Calculated properties

an extra Co atom in amorphous La2Hf2O7, charge +2, mean over cells' lowest sites; r²SCAN (remark: this method missed its lab check; a learned potential made the glass); distance from Co to its nearest atom 1.92 Å
clean (111) surface of aluminum, Cl atom (bonded to 2 Al of the surface; one of 2 alike) of the adsorbed product of the step WCl4* → WCl3* + Cl* (earlier: WCl5 dissociates at its bond to Cl), θ = 0.91 nm⁻²; r²SCAN on r²SCAN+rVV10 geometries (remark: the product may have lower forms); Bader charge of Cl (ground state) -0.87 e; Bader charge of Cl (with the core hole, counting its charge) -0.16 e; adsorbate's gain of Bader electrons with the core hole (which overstates the charge transfer) 0.41; range of the initial-state Cl 2p3/2 shifts over the like atoms (highest less lowest) 0.21 eV
ruthenium(0001) carrying a quarter monolayer of oxygen in hcp hollows, (2×2), band of the rock of CH3 bonded to N (the highest in wavenumber of 3 such; one mode per cell) at the reacting site after the step SiMe3(NMe2) → SiMe3* + NMe2*, cell covering 1.0 square nanometres; r²SCAN+rVV10 (remark: such values missed their lab check in r2SCAN+rVV10; the product may have lower forms); harmonic wavenumber 1209 cm-1
transition state in the aqueous cleavage of the Si-O bond of Si(CH2CH2CF3)(CH3)2-OSiH3 (a cluster model of a silylated oxide or low-k film) by HF with H3O⁺, 3 further explicit waters, etchant at 1 mol/L, its parts already together, direct path with no adduct; at this point: Si-F forms, Si-O breaks and 3 H transfers; B3LYP-D4/C-PCM; Si-O distance (bond to the leaving group) 1.891 Å; magnitude of the imaginary frequency 249 cm-1; Si-F distance (forming bond) 2.211 Å; angle between the forming bond and the bond to the leaving group 179 degrees
amorphous Si3N4 with 4.3 F and 4.3 NH per nm², surface N atom (bonded to H, N and Si; 2.6 Å below the adsorbate-free surface's top heavy atom) beside adsorbed atomic O, coverage 0.86 per nm²; HSE06 ΔSCF on r²SCAN+rVV10 geometries (remark: its lab check passed, but had no case like this; one small patch, and a learned potential made the glass; the surface is metastable, as it has a lower form; a bond of the surface opens); core-level N 1s binding energy (from the vacuum level of the adsorbate-free surface, calibrated to one measured line) 404.36 eV; core-level N 1s binding-energy shift (relative to the substrate's own line) 1.45 eV
low-cristobalite SiO2(101) (single-silanol coverage: 4.9 nm⁻²), band of the bend of OH bonded to Si (mixed with the Si-O stretch of OH bonded to Si; motion of the slab's own bonds; the 3rd highest in wavenumber of 3 such; 2 modes per cell) at the reacting site before the step Hf-O-H* + HfCl4 → Hf-O-HfCl3* + HCl (earlier: HfCl4 binds at O-H and loses Cl as HCl, then H2O replaces the grafted group's Cl with OH, releasing HCl (three times)), cell covering 1.6 square nanometres; rev-vdW-DF2 (remark: not checked against measurements); infrared intensity (per cell, field normal to the surface) 0.4 km/mol
amorphous 4:1:1 indium-gallium-zinc oxide, O atom (neighbours Ga at 1.83 Å (which has 4 O), Ga at 2.07 Å (5 O), In at 2.26 Å (6 O), In at 2.45 Å (6 O)), no defects, quench #6, broadening = 1 eV, energy calibrated to expt. ZnO peak; r²SCAN with half a core hole (remark: not checked against measurements; a learned potential made the glass); peak cross-section of the O K-edge absorption (1st of 3 peaks) 1.36 Mb; peak cross-section of the O K-edge absorption (2nd of 3 peaks) 0.94 Mb; peak cross-section of the O K-edge absorption (3rd of 3 peaks) 0.79 Mb
AlN, Ti–H defect pair (Ti_Al–H_i), N↑ − N↓ equivalent to 0 μB at q = 0 and 1 μB at q = -1; r²SCAN (remark: this method missed its lab check); transition level above valence band (0/-1) 3.82 eV; transition level below conduction band (0/-1) 1.09 eV
ZnTe, H interstitial, charge state -1; GGA-PBEsol; distance from H to Te (the 6th nearest Te) 3.17 Å
reaction Rh(CH2CHCH2)(CO)2* → Rh(CO)2* + CH2CHCH2* on Si-terminated MnP-type RhSi(011) (axes b < a < c) precovered with 7.6 Cl per nm², 1.58 nm² of surface per periodic cell; r²SCAN+rVV10//rev-vdW-DF2 (remark: the same calculation in rev-vdW-DF2 missed its lab check on clean surfaces' barriers; the barrier may be too high, as the path starts above the reactants' lowest state; the layer rearranges into a higher form than its reference, and a lower one may exist); energy of the transition state relative to the gas-phase reactant -0.76 eV; energy of the transition state less that on the clean surface, both relative to the gas 2.24 eV
Al on the Si site at the (103)[010] symmetric tilt grain boundary in C11b WSi2, 1 solute atom per 1.00 nm²; GGA-PBEsol (remark: not checked against measurements); segregation energy from a substitutional site in bulk WSi2 (negative if bound) (most stable site) -0.29 eV
otherwise clean GaN(10-10), with one In atom in the nearest like top site that isn't bonded to the site, reaction CH3* + H* → CH4(g) (recombinative desorption) at two bonded surface atoms (Ga-CH3 and N-H), 1.32 nm² cell; r²SCAN+rVV10; Bader charge of the reacting Ga atom at the transition state 1.65 e; Bader charge of the reacting N atom at the transition state -1.62 e; Bader charge of the reacting H atom at the transition state 0.35 e; Bader charge of the reacting C atom at the transition state -0.46 e